First-principles data

| formula | symmetry | case | functional | remark | result |
|---|---|---|---|---|---|
| Ag2 Au3 Sn2(100) slab | C2/m | 9.9 Å film | DFT (PBEsol) | - | E_surf 0.6 J/m^2 |
| Cd7 S2 Se6 Zn1 | Pm | Te atom occupying a S lattice site (next to 3 Cd and 1 Zn), 1 in 4 | HSE06 hybrid DFT | - | computed widest gap in the density of states around E_F 1.465 eV; computed gap between the highest occupied and lowest unoccupied levels 1.465 eV |
| Mg3 Nb6 O11 | P-3m1 | Er atom occupying a Mg lattice site (4-fold site), 1 in 6 | r2SCANh | - | computed widest gap in the density of states around E_F 0.677 eV; computed gap between the highest occupied and lowest unoccupied levels 0.000 eV |
| rock-salt SnTe | Fm-3m | Nb substituting for Sn, 1 in 16 | DFT (PBEsol) | - | total magnetic moment per cell 3 Bohr magnetons; maximum atom-resolved spin moment 1.894 Bohr magnetons |
| Cu1 Ga1 La1(10-10) slab | P-62m | 6.1 Å film | r2SCAN+SOC | doubtful: it includes the strain energy of another functional's geometry | E_surf 1.1 J/m^2 |
| LaNiO3 | R-3c | (11-20) surface, 5.4 Å film | HSE06 hybrid DFT | - | VBM depth below vacuum 6.7 eV |
| Ni3 Ti1 Zn2(10-10) slab | P-3m1 | 3.5 Å film | r2SCAN+rVV10 | - | mean density of states in a window of roughly ±0.2 eV centred on E_F 0.501 states/eV per atom |
| In5Al2As7 | I-4m2 | Hg substituting for In (site 1 of 3), 1 in 10 | DFT-LDA | doubtful | total magnetic moment per cell 0.059 Bohr magnetons; maximum atom-resolved spin moment 0.015 Bohr magnetons |
| Al4 As3 Ga2 P3 | P3m1 | Ge atom occupying a Ga lattice site (site 1 of 2), 1 in 8 | DFT-LDA | doubtful: the moment doesn't fit the electron count, so bands are partly filled on this k-mesh | total magnetic moment per cell 0.544 Bohr magnetons; maximum atom-resolved spin moment 0.054 Bohr magnetons |
| ferroelectric lithium tantalate | - | Ni atom occupying a Li lattice site, 1 in 8 | r2SCAN+rVV10 | doubtful: the moment doesn't fit the electron count, so bands are partly filled on this k-mesh | total magnetic moment per cell 1.106 Bohr magnetons; maximum atom-resolved spin moment 1.405 Bohr magnetons |
| Co6 Fe1 Ga3(010) slab | P21/m | 4.0 Å film | vdW-DF-cx | - | WF 4.6 eV |
| Cu3 Pt1 | C2/m | neutral Cu vacancy (site 3 of 3), 32-atom cell | r2SCAN+D3(BJ)-ATM | - | mean density of states in a window of roughly ±0.4 eV centred on E_F 0.325 states/eV per atom |